Task: estimate the HSE06 result for an O vacancy near the interface of HfO₂/SiO₂ on Si(001) (in amorphous HfO₂, 3.6 Å away from interface 3, which is the second interface between SiO₂ and HfO₂, with 3 bonds to Hf) (remark: one site in one model; a metastable level; this method missed its lab check).
Answer: vertical trap level E_T − E_V(Si) for charge +1 → 0 1.39 eV, Franck-Condon relaxation energy in charge state 0 after the vertical transition from +1 0.87 eV and mass-weighted displacement ΔQ between charge states +1 and 0 4.3 amu^½ Å